IrCo₃Ge₄ [C2/m, monoclinic] | MVS | density of electronic states g(E) within roughly 0.2 eV on either side of the Fermi level: 0.514 states/eV per atom
Pt₂TiSi₆ [P3̄m1, trigonal] | PBEsol | density of electronic states g(E) within roughly 0.2 eV on either side of the Fermi level: 0.434 states/eV per atom
Al₃Ru [P6₃/mmc, hexagonal], under biaxial strain of +2% in the (112̄0) plane, other dimensions fixed | vdW-DF3-opt2 | density of electronic states g(E) within roughly 0.2 eV on either side of the Fermi level: 0.261 states/eV per atom
Ca2Au2AsSb [P3m1], +3% biaxial strain in the (0001) plane | N12-SX | density of electronic states g(E) within roughly 0.2 eV on either side of the Fermi level: 0.044 states/eV per atom
Zn₂NiIr₂Zr₃Mg [Amm2, orthorhombic] | HSE03+SOC | density of electronic states g(E) within roughly 0.2 eV on either side of the Fermi level: 0.558 states/eV per atom
La3HgO [Pm-3m] | AM05+U | density of electronic states g(E) within roughly 0.2 eV on either side of the Fermi level: 0.733 states/eV per atom
AlCu₂Sr₂ [R3̄m, rhombohedral], (0001)-plane biaxial strain: -1.2% | optB88-vdW | density of electronic states g(E) within roughly 0.2 eV on either side of the Fermi level: 0.668 states/eV per atom
PdNi₂Ti [P4/mmm, tetragonal] | HSE06 | density of electronic states g(E) within roughly 0.2 eV on either side of the Fermi level: 0.304 states/eV per atom | Fermi velocity averaged over the Fermi surface: 2.860 10⁵ m/s
Co₂S [Cmcm, orthorhombic], at a pressure of 4 GPa | vdW-DF2 | density of electronic states g(E) within roughly 0.2 eV on either side of the Fermi level: 1.158 states/eV per atom
AgCu5 [R32] | optB88-vdW | density of electronic states g(E) within roughly 0.2 eV on either side of the Fermi level: 0.318 states/eV per atom
SnTe [P63/mmc] | r²SCAN | density of electronic states g(E) within roughly 0.2 eV on either side of the Fermi level: 0.148 states/eV per atom | Voigt–Reuss–Hill shear modulus: 20.68 GPa | polycrystalline Young's modulus (Hill): 52.98 GPa | C11: 52.25 GPa | C12: 24.66 GPa | C13: 36.12 GPa; vs experimental value: SnTe (Fm-3m): shear modulus 19.7 GPa (ultrasonic pulse echo), Young's modulus 51.2 GPa (ultrasonic pulse echo)
Pd₇Mo [I4/mmm, tetragonal] | r2SCAN+SOC | density of electronic states g(E) within roughly 0.2 eV on either side of the Fermi level: 0.841 states/eV per atom
In₅N₂Sb₃ [Imm2, orthorhombic], +1.6% strain along [010], no Poisson relaxation | MS1 | density of electronic states g(E) within roughly 0.2 eV on either side of the Fermi level: 0.257 states/eV per atom
Ag₂CdMg₃ [P4/mmm, tetragonal] | HSE06 (remark: doubtful: the k-mesh, or the interpolation on it, may be too coarse) | density of electronic states g(E) within roughly 0.2 eV on either side of the Fermi level: 0.227 states/eV per atom
TaHgAgLiTe₄ [P222, orthorhombic] | PBEsol | density of electronic states g(E) within roughly 0.2 eV on either side of the Fermi level: 0.240 states/eV per atom
Ge₂SiC [R3̄m, rhombohedral], at a pressure of 0.5 GPa | LDA | density of electronic states g(E) within roughly 0.2 eV on either side of the Fermi level: 0.200 states/eV per atom